[DD-RSH-CAM] PbZrO3 in Pbam, Hf on Pb's site, on the 4g site with 4 O neighbours at a mean 2.50 Å: nearest-neighbour Hf–O distance, charge state +2 = 2.06 angstrom, Hf off-site displacement, q = +2 = 0.49 angstrom, nearest-neighbour Hf–O distance, charge state -1 = 2.00 angstrom, Hf off-site displacement, q = -1 = 0.40 angstrom